[PBE0@PBE] Bi5SbTe9 (Cm), sheet, 1 layer: E_vac − E_CBM = 3.98 eV